DFT results

We ran HSE06 (partly with r2SCAN force constants) + T-matrix and Boltzmann transport on a Br_Ge center in Ge (charge +1, no free-carrier scattering, 1e20 defects/cm³) (remark: the same calculation in r2SCAN missed its lab check on dopants that give free carriers; rough, as its electronic state depends on the k-points; rough, as an atom is too loosely held to be harmonic) and found that its average inverse relaxation time for phonon-defect scattering at 0.5 THz (force-constant change ΔK only) is 0.15 ns⁻¹, its average inverse relaxation time for phonon-defect scattering at 1 THz (force-constant change ΔK only) is 3.4 ns⁻¹, its average inverse relaxation time for phonon-defect scattering at 1.5 THz (force-constant change ΔK only) is 150 ns⁻¹, its average inverse relaxation time for phonon-defect scattering at 2 THz (force-constant change ΔK only) is 110 ns⁻¹, its average inverse relaxation time for phonon-defect scattering at 3 THz (force-constant change ΔK only) is 89 ns⁻¹ and its average inverse relaxation time for phonon-defect scattering at 4 THz (force-constant change ΔK only) is 74 ns⁻¹.
We ran HSE06 (partly with r2SCAN force constants) + T-matrix and Boltzmann transport on a Bi_Ge center in zincblende Ge0.5Si0.5 (ordered model, charge +1, no free-carrier scattering, 1e20 defects/cm³) (remark: the same calculation in r2SCAN missed its lab check on dopants that give free carriers; the real, disordered material conducts heat much less well) and found that its average inverse relaxation time for phonon-defect scattering at 0.5 THz (force-constant change ΔK only) is 0.0011 ns⁻¹, its average inverse relaxation time for phonon-defect scattering at 1 THz (force-constant change ΔK only) is 0.019 ns⁻¹, its average inverse relaxation time for phonon-defect scattering at 1.5 THz (force-constant change ΔK only) is 0.13 ns⁻¹, its average inverse relaxation time for phonon-defect scattering at 2 THz (force-constant change ΔK only) is 0.70 ns⁻¹, its average inverse relaxation time for phonon-defect scattering at 3 THz (force-constant change ΔK only) is 24 ns⁻¹ and its average inverse relaxation time for phonon-defect scattering at 4 THz (force-constant change ΔK only) is 14 ns⁻¹.